First-principles data

- tungsten molybdenum oxide WMoO₆ in P42₁2: GGA-PBEsol volume 13.3 Å³/atom